Simulation summary

tetragonal Fe2Co3 in I4/mmm
functional: PET-OMat-S (machine-learned potential)
volume per atom: 11.4 A^3/atom